Simulation summary

| compound | symmetry | system | theory | remark | surface energy per unit area [J m⁻²] |
|---|---|---|---|---|---|
| Ag₇Cu₃ | P4mm | (110) surface, d_slab = 4.0 Å | DFT (LDA) | doubtful: it includes the strain energy of another functional's geometry | 1.4 |